At the r2SCAN, for the best-conducting or the mean polarisation level, MgAl2Zr7N11 (Cm, no. 8) (wavelength: 555, thickness: 200) (remark: above a zero of ε1 at 1.72 eV that is too damped to count) shows a lowest plasmon resonance energy (max-conductivity or avg. polarization) of 15.55 eV.
According to r2SCAN, for the best-conducting or the mean polarisation, Li2Cu5S5 (C2) has a lowest plasmon resonance energy (max-conductivity or avg. polarization) of 2.01 eV.
According to r2SCAN, for the best-conducting or the mean polarisation, Mg6GaGe2 (P-62m, no. 189) (remark: above a zero of ε1 at 1.26 eV that is too damped to count) has a lowest plasmon resonance energy (max-conductivity or avg. polarization) of 13.54 eV.
According to r2SCAN+rVV10, for the best-conducting or the mean polarisation, YC (yttrium monocarbide) (C2/m, no. 12) (remark: above a zero of ε1 at 2.05 eV that is too damped to count) has a lowest plasmon resonance energy (max-conductivity or avg. polarization) of 13.69 eV.
According to r2SCAN, for the best-conducting or the mean polarisation, CaDyTe2 (P4/mmm) (remark: above a zero of ε1 at 1.69 eV that is too damped to count) has a lowest plasmon resonance energy (max-conductivity or avg. polarization) of 15.23 eV.
At the r2SCAN, for the best-conducting or the mean polarisation level, Cu13Al2SnS16 (Pmm2, no. 25) shows a lowest plasmon resonance energy (max-conductivity or avg. polarization) of 1.96 eV.
At the r2SCAN, for the best-conducting or the mean polarisation level, Ta2Zn3Al14Si (C2/m, no. 12) shows a lowest plasmon resonance energy (max-conductivity or avg. polarization) of 16.67 eV.
At the r2SCAN, for the best-conducting or the mean polarisation level, CaLu4Hf3N8 (R-3m, no. 166) shows a lowest plasmon resonance energy (max-conductivity or avg. polarization) of 1.88 eV.
According to r2SCAN, for the best-conducting or the mean polarisation, Sr7LaPt2 (Cmmm) (remark: above a zero of ε1 at 3.69 eV that is too damped to count) has a lowest plasmon resonance energy (max-conductivity or avg. polarization) of 7.49 eV.
At the r2SCAN, for the best-conducting or the mean polarisation level, Ca5Al6 (Cmmm) shows a lowest plasmon resonance energy (max-conductivity or avg. polarization) of 12.22 eV.
According to r2SCAN, for the best-conducting or the mean polarisation, CuAl2S4 (Fd-3m) has a lowest plasmon resonance energy (max-conductivity or avg. polarization) of 1.69 eV.
At the r2SCAN, for the best-conducting or the mean polarisation level, Co3GeSi5 (P3m1) (remark: above a zero of ε1 at 1.83 eV that is too damped to count) shows a lowest plasmon resonance energy (max-conductivity or avg. polarization) of 20.90 eV.
According to r2SCAN, for the best-conducting or the mean polarisation, Ca3Sc2S5 (P63/mmc, no. 194) (remark: above a zero of ε1 at 0.35 eV that is too damped to count) has a lowest plasmon resonance energy (max-conductivity or avg. polarization) of 11.45 eV.
According to r2SCAN+rVV10, for the best-conducting or the mean polarisation, Cu2GeTe3 (copper germanium telluride) (Pm, no. 6) (remark: above a zero of ε1 at 1.89 eV that is too damped to count) has a lowest plasmon resonance energy (max-conductivity or avg. polarization) of 16.17 eV.
According to r2SCAN, for the best-conducting or the mean polarisation, CaLu3CO3 (Pmmm, no. 47) has a lowest plasmon resonance energy (max-conductivity or avg. polarization) of 1.91 eV.
At the r2SCAN+rVV10, for the best-conducting or the mean polarisation level, Pt3S2 (Cmmm, no. 65) (remark: above a zero of ε1 at 3.05 eV that is too damped to count) shows a lowest plasmon resonance energy (max-conductivity or avg. polarization) of 18.41 eV.